Calculated properties

clean Si(001)-(2×1) with rebonded SB steps, reaction SiH3Cl(g) → SiH2Cl* + H* (dissociative adsorption) at two neighbouring rebonded atoms at a step's foot (bare Si and bare Si), 4.73 nm² cell by r2SCAN+rVV10 (remark: a structure isn't fully relaxed; the steps were kept buckled, though a level form with spins is lower in some methods) -> Si-Si bond length of the newly formed bond in the product 2.33 Å, H-Si bond length of the newly formed bond in the product 1.49 Å